Computed values

Q: What does r²SCAN give for interstitial Ir in amorphous MgSiO3 (for q = +3, averaged over cells with only the lowest-energy site of each counted) (remark: a learned potential made the glass)?
A: The net Bader charge of Ir is 1.43 e and the net spin magnetization is 0.0 Bohr magnetons.

Q: What does r²SCAN give for the point defect Ir_W in W2C [P-31m]?
A: The Ir Bader charge is -0.32 e, the Ir site moment, m(Ir) is 0 Bohr magnetons, the relaxation volume is 0.1 Å³ and the minimum Ir-C distance is 2.07 Å.

Task: estimate the r²SCAN result for an interstitial Ir atom in porous organosilicate glass (SiCOH) with two methyls per three Si atoms (defect charge +1, ensemble average over cells) (remark: the glass is a bond-switching model).
Answer: Bader charge on the iridium (Ir) atom before migration 0.09 e, M_tot (initial state of migration) 0.0 Bohr magnetons, nearest-neighbor distance of Ir in the initial state of migration 1.55 Å and E_strain(IS) of the amorphous host, migration 8.41 eV

Task: estimate the r²SCAN result for interstitial Ir in amorphous Ta2O5 (for q = +1, averaged over cells with only the lowest-energy site of each counted) (remark: a learned potential made the glass).
Answer: net Bader charge of Ir 0.76 e and net spin magnetization 0.0 Bohr magnetons

Task: estimate the r²SCAN result for an extra Ir atom in amorphous ZrO2 (charge +1, mean over cells) (remark: a learned potential made the glass).
Answer: Bader charge on the iridium (Ir) atom before migration 0.54 e, M_tot (initial state of migration) 0.0 Bohr magnetons, nearest-neighbor distance of Ir in the initial state of migration 1.99 Å and E_strain(IS) of the amorphous host, migration 2.39 eV